Simulation summary

formula  space group  case  theory  remark  substitutional energy [eV]
W3Ge2Si4  C2/m, #12  Al on the Si site (next to 2 Ge, 3 Si and 5 W), substituted fraction x = 1/12  LDA  doubtful: it includes the strain energy of another functional's geometry  0.14
SnSi2CGe2  P1, #1  Ga on the Sn site (next to 2 C and 2 Ge), substituted fraction x = 1/6  PBEsol  -  -0.49